Computed values

a-InGaZnO4, In atom (bonded to 5 O; 3.14 Å from the defect) at an O vacancy holding one H (charge -1; as H on metal; the missing O was bonded to 1 Ga and 3 Zn; nearest metals Zn at 1.8 Å, Zn at 1.9 Å, Zn at 2.0 Å, Ga at 3.0 Å and In at 3.3 Å) / HSE06 on r2SCAN geometries (remark: such values missed their lab check, which had only other elements; a learned potential made the glass; it may ionize in a larger cell; metals trap two of the electrons, and in HSE06 such forms are almost never as stable as charge +1; the sign means little, as η is near 1) / C_Q (e²qQ/h) of ¹¹⁵In: 92 MHz